Simulation summary

crystal	symmetry	functional	result
Y2Sc3N5	No. 166	DFT-PBEsol	lattice constant a 3.275 Å; lattice constant c 40.08 Å; density 5.120 g/cm³; mean distance to the nearest neighbour 2.298 Å; shortest distance from N to its first shell of neighbours 2.277 Å; longest distance from N to its first shell of neighbours 2.372 Å
BaSnPb2O6	P4/mmm	DFT-PBEsol	energy of formation -1.3 eV per atom